First-principles data

tetragonal Ta$_3$VFe$_2$ (P4/mmm) by r2SCAN -> nearest neighbours (Ta–Fe) 2.64 Å, nearest neighbours (Ta–V) 2.72 Å